With PBE, we obtain for V5Si3B (P63/mcm, hexagonal) a density of 5.34 g/cm3, an energy relative to the most stable decomposition products of 3 meV per atom, an E_coh per atom of 5.85 eV atom⁻¹ and a N(E_F) of 0.63 per eV per atom.